product complex of the gas-phase reaction Ru(EtCp)2 + SiH(NH2)3 → RuH(EtCp) + Si(NH2)3(cyclo[C(CH2CH3)CHCHCHCH]), singlet; second reactant: a molecular model of a hydride on nitride; surface modeled: silicon nitride | ωB97X-D3(BJ) | Ru–C distance (bond broken in the reaction) 2.11 Å | Ru-C MBO (bond broken on reaction) 2.48 | Si–H distance (bond broken in the reaction) 2.51 Å | Si-H MBO (bond broken on reaction) 0.00 | distance between the Ru and H atoms that become bonded in the reaction 1.57 Å | Ru-H MBO (bond formed on reaction) 0.76